Q: What does PBEsol give for a neutral N interstitial in LaAg5 in F-43m (24-atom cell, La-rich)?
A: The formation energy is 1.2 eV.

Task: estimate the PBEsol result for a neutral As vacancy (site 3 of 7) in In7GaPAs7 in P1 (32-atom cell, from the pure elements).
Answer: formation energy 2.2 eV

Q: What does HSE06 give for a neutral silver monovacancy (VAg) (site 2 of 3) in Ag6Al6La in C2/m, No. 12 (relative to the pure elements, supercell of 26 atoms) (remark: doubtful: it includes the strain energy of another functional's geometry)?
A: The formation energy is 1.1 eV.

Task: estimate the PBEsol result for a neutral Se vacancy (next to 2 Cr and 1 Se) in CrAuSe4 in P2/m (24-atom cell, from the pure elements).
Answer: formation energy 1.3 eV